First-principles data

When a Fe-on-Co substitution (Fe_Co) (next to 4 Co and 8 Pt) in Co5Pt3Pd2 (P4/mmm) (4% Fe) is calculated with SOGGA11, the N(E) within ~0.4 eV of EF is 1.277 states/eV per atom, the DOS spin polarization near EF is -58.70 %, the net μ_spin per cell is 55.07 μ_B and the maximum spin magnetic moment on a single atom is 2.865 μ_B. We ran DFT-PBEsol on Pb2Cd2Sn4TeS7 (Cm) and found that its mean atomic volume is 24.7 Å³ per atom. When CoPdMnNi (C2/m) is calculated with PBEsol+DMFT, the largest screened d-shell local moment in the paramagnetic phase is 3.059 μ_B and the instantaneous d-shell moment (maximum over sites) is 3.353 μ_B. When MgZnIn (P-6m2) is calculated with DFT-HSE06, the N(E) within ~0.2 eV of EF is 0.313 states/eV per atom and the average Fermi velocity is 13.09 10⁵ m/s. We ran mBJ on KFeGaH6 (C2) and found that its me* is 1.68 m_e. When a (010)-oriented surface of OII-HfO2 (9.9 Å film) is calculated with HISS+SOC, the CBM depth below vacuum is 2.98 eV. In experiments on HfO2 (phase not stated), the electron affinity is 2.5 eV. We ran DFT-HSE06 on a F-on-O substitution (F_O) (next to 2 Pt) in Ca2PtO4 (Pbam) (1 in 16) and found that its calculated maximum gap around the Fermi energy is 2.146 eV, its calculated electronic gap between occupied and empty levels is 2.146 eV, its net μ_spin per cell is 1 μ_B and its maximum spin magnetic moment on a single atom is 0.520 μ_B. We ran DFT-PBEsol on the (0001) surface of MoZn3 (P63/mmc) (4.4 Å film) and found that its surface energy σ is 1.70 J/m². When Ti4NbGa3 (I4/mcm) is calculated with SevenNet-l3i5 (machine-learned potential), the mean atomic volume is 16.7 Å³ per atom. We ran PBEsol+D3(BJ) on a Si-on-As substitution (Si_As) in Cd2Ge2P3As (C2) (1 in 4) (remark: doubtful: the moment doesn't fit the electron count, so bands are partly filled on this k-mesh) and found that its calculated maximum gap around the Fermi energy is 0.419 eV and its calculated electronic gap between occupied and empty levels is 0.000 eV. We ran SCAN+rVV10 on a neutral Cu vacancy defect (Vac_Cu) (site 2 of 2) in AuCu6In (P-6m2) (24-atom cell) and found that its N(E) within ~0.4 eV of EF is 0.278 states/eV per atom. When a (100)-oriented surface of Pd5Au2Sb (I4/mmm) (10.2 Å film) is calculated with DFT-r2SCAN, the work function is 4.84 eV. We ran DFT-PBEsol on a (10-10)-oriented surface of CrRh2 (P-62m) (18.4 Å film) and found that its work function is 4.91 eV. We ran PET-OMat-S (machine-learned potential) on Zn substituting for Ga in K2LiGaAs2 (Cmce) (1 in 4) and found that its substitution energy is 0.47 eV. When MoSiC2 (P-4m2) is calculated with DFT (LDA), the N(E) within ~0.4 eV of EF is 0.656 states/eV per atom. When a neutral Ga vacancy in CaAu2GaAl (P4/nmm) (30-atom cell, from the pure elements) is calculated with DFT-HSE06 (remark: doubtful: it includes the strain energy of another functional's geometry), the defect formation energy is 1.17 eV. We ran PET-MAD-S 1.6 (machine-learned potential) on NbVRu2 (P4/mmm) and found that its mean atomic volume is 14.7 Å³ per atom. When the (001) surface of BaCdS2 (Pnma) (6.9 Å film) is calculated with TASK, the CBM depth below vacuum is 2.55 eV. When the neutral Au self-interstitial (Au_i) in Ba2Au3Zn4Ge (P-4m2) (30-atom cell) is calculated with HISS, the N(E) within ~0.4 eV of EF is 0.338 states/eV per atom. When a (001)-oriented surface of Nb6Mo5Rh (Immm) (13.5 Å film) is calculated with DFT-HSE06, the calculated energy gap is 0.00 eV. We ran r2SCAN+D4 on a neutral Zn vacancy in Cs4ZnAs2 (R-3m) (28-atom cell) and found that its calculated maximum gap around the Fermi energy is 0.649 eV and its calculated electronic gap between occupied and empty levels is 0.433 eV. We ran DFT (LDA) on Ga substituting for Zr in ZrGeO4 (I41/a) (1 in 8) (remark: doubtful) and found that its net μ_spin per cell is 0.439 μ_B and its maximum spin magnetic moment on a single atom is 0.030 μ_B. When a N-on-C substitution (N_C) (site 3 of 3) in Zr8C4O3 (C2/m) (1 in 8) is calculated with HSE12s+SOC, the N(E) within ~0.4 eV of EF is 0.311 states/eV per atom. We ran DFT-r2SCAN on a (001)-oriented surface of NbSi (P2_13) (10.0 Å film) and found that its surface energy σ is 2.00 J/m².